First-principles data

Cr3B4 in Immm, (114) surface / DFT-r2SCAN / surface energy: 2.8 J/m2
Ta2Ni3Si Laves phase / DFT-r2SCAN / formation energy: -0.5 eV/atom
SrYScTe4 in Pnma, (100) slab / DFT-r2SCAN / surface energy: 0.4 J/m2
PdV2O6 in C2/c / DFT-HSE06 / calculated least direct gap: 1.95 eV / calculated band gap with spin-orbit coupling: 1.94 eV
Y6Te2S3 in C2/m / DFT-r2SCAN / net magnetic moment: 0.0 μB/atom
NbTeSe in R3m / optB86b-vdW / volume: 24 Å³/atom
TaCu in P4/nmm, (103) slab / r2SCAN+rVV10 / work function: 4.5 eV
LiMg2IO6 in R3 / r2SCAN+U, scaled to measurement / energy of Mn²⁺'s emission from r2SCAN+U: 1.67 eV
Ti5Mn7 in P-3m1 / DFT-r2SCAN / volume: 14 Å³/atom
zinc(II) selenide, Ag_i defect / a hydrogen-like model (on r2SCAN's band mass) (remark: a hydrogen-like estimate) / defect's donor level, below the conduction-band bottom: 0.02 eV / defect's deepest level, from the nearer band edge: 0.02 eV
Ce5Si3 in P63/mcm / DFT-r2SCAN / density: 5.96 g/cm³ / energy above competing phases: 25 meV/atom / cohesive energy: 4.84 eV/atom / states at Fermi level: 1.33 per eV per atom; vs observed: Ce5Si3 (I4/mcm): density = 6.079 g/cm³ (X-ray)
Fe6Zn2C in Fm-3m / DFT-r2SCAN / shear modulus: 39 GPa / Young's modulus: 107 GPa
HoFeSi3 in I4mm / DFT-r2SCAN (remark: 4f moments left out) / net magnetic moment: 0.0 μB/atom
Cu16Hg7BeGe8S32 in Cm / r2SCANh / density: 5.37 g/cm³ / energy above competing phases: 9 meV/atom
Y3AlO6 in Cmc21 / DFT-HSE06 / complexity factor of the electrons in HSE06: 0.9 / electron mass in HSE06, in the lightest direction: 0.46 mₑ / electron mass in HSE06, in the heaviest direction: 0.78 mₑ / least vertical distance from the electrons' band to the next, near its edge, in HSE06: 0.43 eV / assured complexity factor of the electrons in HSE06: 0.9 / assured density-of-states mass of the electrons in HSE06: 0.56 mₑ
Zr2Pd2Ag in I4/mmm / DFT-r2SCAN / mean surface energy of the equilibrium shape: 1.667 J/m² / share of the equilibrium shape on its main form of face: 40 % / flatness of the equilibrium shape: 1 / elongation of the equilibrium shape: 1 / sphericity of the equilibrium shape: 0.94 / formation energy of a 5 nm particle: -0.258 eV per atom
La4N3F in Cmmm / DFT-r2SCAN / volume: 18 Å³/atom
Ca3Pt2Si2 in Pbcm, (111) slab / DFT-r2SCAN / work function: 2.7 eV
CuCd8In15Br32 in Cm / HSEsol / volume: 32 Å³/atom
LiNb2Te4 in P3m1 / DFT-r2SCAN / formation energy: -0.6 eV/atom
ScMg2Ag in Fm-3m / r2SCAN, harmonic / lowest optical phonon at Γ (negative if imaginary) by r2SCAN: 109 cm⁻¹ / highest phonon at Γ without the LO shift by r2SCAN: 283 cm⁻¹ / lowest phonon among the waves that double the cell (negative if imaginary) by r2SCAN: -32 cm⁻¹ / most imaginary phonon (negative, or 0 if there is none) by r2SCAN: -32 cm⁻¹ / top of the phonon spectrum by r2SCAN: 298 cm⁻¹
MgZn2Se3 in Cc, Ge_Mg defect / the study of a defect in HSE06 (with r2SCAN's lattice and size correction) / defect's donor level by HSE06, below the conduction-band bottom: 1.37 eV / defect's deepest level by HSE06, from the nearer band edge: 1.37 eV
Au2CdZn in P4/mmm / DFT-r2SCAN / volume: 17 Å³/atom
Ag2SnCl6 in R-3 / DFT-r2SCAN / electronic permittivity by r2SCAN: 3.63